Simulation summary

Q: What does r2SCAN meta-GGA give for Sc3ZrGaSi2Te (Cmcm) (element: Sc)?
A: The average screening contribution to the Sc 2p3/2 shift is 0.09 eV.